When triclinic HfCaLi<sub>2</sub>Cl<sub>8</sub> in P-1, No. 2 is calculated with r2SCAN+rVV10 shifted to the HSE06 gap, the refractive index at 589 nm in a direction 43° from the b axis is 1.74, the principal refractive index at 589 nm (axis inclined 21° to c) is 1.78 and the index of refraction at 36° to the a-axis for a wavelength of 589 nm is 1.80.